GGA-PBEsol run on CaAg (space group Cmcm) finished: λ × mean-squared phonon energy = 42 meV², ωln = 9.7 meV
r2SCAN meta-GGA run on B2 TiOs (space group Pm-3m) finished: λ × mean-squared phonon energy = 69 meV², logarithmic moment ω_log of the Eliashberg spectral function at the r2SCAN level = 25.1 meV
GGA-PBEsol run on lithium magnesium platinum antimonide LiMgPtSb (space group No. 216) finished: λ × mean-squared phonon energy = 55 meV², ωln = 11.2 meV
GGA-PBEsol run on yttrium silver antimonide YAgSb2 (space group No. 129) finished: λ × mean-squared phonon energy = 71 meV², ωln = 12.3 meV, thermodynamic critical field Hc at 0 K = 0 mT
r2SCAN meta-GGA run on platinum indium silicide Pt5InSi (space group No. 123) finished: λ × mean-squared phonon energy = 66 meV², logarithmic moment ω_log of the Eliashberg spectral function at the r2SCAN level = 10.8 meV
GGA-PBEsol run on nickel platinum silicide Ni2PtSi (space group No. 140) finished: λ × mean-squared phonon energy = 41 meV², ωln = 17.5 meV
GGA-PBEsol run on rhombohedral nickel subsulfide finished: λ × mean-squared phonon energy = 136 meV², ωln = 26.3 meV
GGA-PBEsol run on LuMgIn2 intermetallic (space group No. 63) finished: λ × mean-squared phonon energy = 60 meV², ωln = 10.0 meV
GGA-PBEsol run on HfZnAl intermetallic (space group No. 74) finished: λ × mean-squared phonon energy = 119 meV², ωln = 16.1 meV
GGA-PBEsol run on ThAu2Al2 intermetallic (space group No. 129) finished: λ × mean-squared phonon energy = 95 meV², ωln = 10.8 meV
GGA-PBEsol run on D022 TiAl3 (space group I4/mmm) finished: λ × mean-squared phonon energy = 173 meV², ωln = 29.9 meV
GGA-PBEsol run on ZrSn2 intermetallic (space group No. 70) finished: λ × mean-squared phonon energy = 70 meV², ωln = 14.2 meV
GGA-PBEsol run on hexagonal rhenium diboride (space group No. 194) finished: λ × mean-squared phonon energy = 569 meV², ωln = 34.9 meV
GGA-PBEsol run on lithium strontium antimonide Li4Sr3Sb4 (space group No. 71) finished: λ × mean-squared phonon energy = 70 meV², ωln = 14.0 meV
GGA-PBEsol run on CaRhSn2 intermetallic (space group No. 63) finished: λ × mean-squared phonon energy = 63 meV², ωln = 12.7 meV
GGA-PBEsol run on δ′-dititanium nitride (space group No. 141) finished: λ × mean-squared phonon energy = 397 meV², ωln = 27.4 meV
GGA-PBEsol run on fluorite-type LuH2 (space group Fm-3m) finished: λ × mean-squared phonon energy = 1324 meV², ωln = 25.1 meV
GGA-PBEsol run on strontium aluminum silicide SrAl2Si2 (space group No. 164) finished: λ × mean-squared phonon energy = 158 meV², ωln = 20.3 meV
GGA-PBEsol run on Ti2Ir intermetallic (space group No. 139) finished: λ × mean-squared phonon energy = 118 meV², ωln = 23.6 meV